LDA run on ZnCdS2 (P-4m2) (remark: doubtful: it includes the strain energy of another functional's geometry) finished: energy of mixing ΔE_mix (reference states: CdS and ZnS, both in space group F-43m) = 16.11 meV/atom